First-principles data

crystal & space group & functional & result \\
\hline
LiBa8Mg2MnMo4O24 & I4/mmm & r²SCAN+U & average volume per atom 13.3 Å3/atom \\
Ge3 Zn1 Zr5 & No. 193 & r2SCAN & average energy of a set of vacancies 1.85 eV \\